BaPdF<sub>5</sub> [Immm]
functional: WC
DOS within ~0.2 eV of E<sub>F</sub>: 0.087 states/eV per atom

Sc<sub>4</sub>RhCo<sub>2</sub>Hg [R-3m], +2.4% biaxial strain parallel to (0001)
functional: HSE
DOS within ~0.2 eV of E<sub>F</sub>: 0.368 states/eV per atom
electron spin polarization in an energy window around E<sub>F</sub>: 5.04 %
largest on-site spin moment: 1.840 μB

rock-salt CdTe, uniaxial strain ε = +0.8% along [001]
functional: r²SCAN
DOS within ~0.2 eV of E<sub>F</sub>: 0.413 states/eV per atom
mean Fermi speed: 5.046 10⁵ m/s
strain energy per atom: 0.334 meV per atom
uniaxial stress (tension positive): 0.591 GPa

Hf<sub>5</sub>Pb [Cmmm]
functional: r2SCAN+SOC
DOS within ~0.2 eV of E<sub>F</sub>: 0.767 states/eV per atom

Y<sub>2</sub>CrNiGe<sub>4</sub> [Amm2]
functional: vdW-DF2
remark: not the ground state
DOS within ~0.2 eV of E<sub>F</sub>: 0.611 states/eV per atom
electron spin polarization in an energy window around E<sub>F</sub>: -26.09 %
largest on-site spin moment: 2.773 μB

PtCoNi<sub>2</sub>Al<sub>4</sub> [Amm2]
functional: OFR2
DOS within ~0.2 eV of E<sub>F</sub>: 0.428 states/eV per atom
electron spin polarization in an energy window around E<sub>F</sub>: -7.30 %
largest on-site spin moment: 0.654 μB

PtNiCu<sub>2</sub>Al<sub>6</sub> [P3m1]
functional: WC
DOS within ~0.2 eV of E<sub>F</sub>: 0.188 states/eV per atom

NbTiN [P4/nmm]
functional: r²SCAN
DOS within ~0.2 eV of E<sub>F</sub>: 0.378 states/eV per atom
shear modulus (VRH average): 85.56 GPa
polycrystalline Young's modulus (Hill): 225.9 GPa
C11: 376.3 GPa
C12: 171.6 GPa
C13: 142.7 GPa

Fe<sub>4</sub>Pt<sub>2</sub>Au<sub>3</sub> [Imm2]
functional: r²SCAN
DOS within ~0.2 eV of E<sub>F</sub>: 0.606 states/eV per atom
electron spin polarization in an energy window around E<sub>F</sub>: -64.65 %
largest on-site spin moment: 3.266 μB

BaSrMg2In6 [C222], -4.5% biaxial strain in the (001) plane, other dimensions held
functional: HSE
DOS within ~0.2 eV of E<sub>F</sub>: 0.250 states/eV per atom
strain energy per atom: 42.09 meV per atom
mean in-plane stress (negative in compression): -5.832 GPa

VPt<sub>2</sub>Se<sub>6</sub> [P-3m1], using the VPt<sub>2</sub>S<sub>6</sub> cell parameters
functional: TM
DOS within ~0.2 eV of E<sub>F</sub>: 0.345 states/eV per atom
electron spin polarization in an energy window around E<sub>F</sub>: 65.01 %
largest on-site spin moment: 1.368 μB

Ti2AlN [P63/mmc], -0.8% uniaxial strain along [0001]
functional: r²SCAN
DOS within ~0.2 eV of E<sub>F</sub>: 0.447 states/eV per atom
strain energy per atom: 0.713 meV per atom
uniaxial stress (tension positive): -2.181 GPa